{"formula": "Si dangling bond (two O neighbors and one Si neighbor) near the interface between SiO2 and Si0.75Ge0.25(110) pseudomorphically strained to Si", "case": "1.4 Å into the amorphous SiO2 from interface 1, total charge 0, reaction: Si• + NH3 → Si-NH2 + H", "xc": "HSE06 hybrid DFT", "remark": "one path at one site in one model; the released atom ends up bonded, not free; an end point may not be fully relaxed; more than one step, with one saddle converged; not checked against measurements", "forward activation energy [eV]": 0.20}
{"formula": "one Rh atom on free-standing monolayer 1T-PtSe2 with one Se vacancy in the upper face", "xc": "RPBE on r2SCAN+rVV10 geometries", "remark": "the same calculation in r2SCAN+rVV10 missed its lab check; a lower state that displaces an atom of the sheet isn't counted", "E_sheet + E_free atom − E_sheet+atom at the most stable site [eV]": 3.90, "ΔE at the most stable site, relative to an adatom on the defect-free sheet [eV]": -1.41}
{"formula": "otherwise clean Si(001)-2×1", "case": "reaction PH2* → PH* + H* (decomposition of an adsorbed fragment; the group's H moves to a surface Si atom that is three or more bonds from its site, and its P atom bonds to a surface Si atom that is bonded to its site) at neighbouring atoms of two dimers in one row (Si-PH2 and Si-H), 2.36 nm² cell", "xc": "RPBE//r2SCAN+rVV10", "remark": "r2SCAN+rVV10 missed its lab check on barriers; a state with two lone dangling bonds may have a lower, spin-polarized form; the reference surface isn't in its lowest form", "activation energy E_a [eV]": 0.72, "energy barrier of the reverse step [eV]": 1.81}
{"formula": "GaN(0001), with OH on three in four of the top Ga atoms and H2O on the rest, after replacing 1.0 OH per nm² by Br", "case": "1.05 nm² cell", "xc": "HSE06//r2SCAN+rVV10", "remark": "the polar slab has an unscreened field; the starting surface has a lower form", "VBM of the upper half of the slab vs. vacuum [eV]": -7.25, "conduction band minimum of the slab's upper half relative to vacuum [eV]": -3.04}
{"formula": "MoO2Cl2 adsorbate on a clean CoSi2(111) substrate ending in a Si/Co/Si trilayer", "case": "coverage 0.91 × 10¹⁴ cm⁻², molecular state", "xc": "r2SCAN+rVV10", "remark": "not checked against measurements; partly dissociated, with a bond stretched by over 18%", "adsorption energy, defined as E(adsorbate/surface) − E(surface) − E(free adsorbate) [eV]": -3.44}
{"formula": "the gas-phase addition MoO2I2 + SiH4 → MoO(SiH3)(OH)I2", "xc": "ωB97X-D3(BJ)", "entropy change from separated reactants to the transition state on the singlet potential energy surface at 298 K and 1 bar [J/(mol K)]": -142.6, "ΔZPE‡ (singlet, relative to separated reactants) [kJ mol⁻¹]": 0.5}
{"formula": "the first intermediate in the aqueous cleavage of the Si-O bond of Si(OH)F2-OSiH3 (a cluster model of SiO2) by water (helped by acetic acid)", "case": "3 further explicit waters, etchant at 1 mol/L, associative path; at this point: adduct", "xc": "ωB97M-V/SMD//B3LYP-D4", "Wiberg bond index (WBI) for the Si-O bond to the departing group": 0.70, "IAO partial charge of the central Si [e]": 1.98, "leaving-oxygen IAO charge [e]": -1.03}
{"formula": "TiO2 (rutile, P4₂/mnm, clean (110) surface)", "case": "reaction Ti(CH3COO)4* + 4 H* (on O) → Ti vacancy holding 4 H + Ti(CH3COO)4(g) at a top Ti atom (originally bonded to 5 O), periodic surface cell, 1.15 nm² in area", "xc": "rev-vdW-DF2//r2SCAN+rVV10", "remark": "not checked against measurements; a state may be metastable; crowded by its periodic images; sensitive to the slab's thickness", "E_des(etch product) [eV]": 2.67}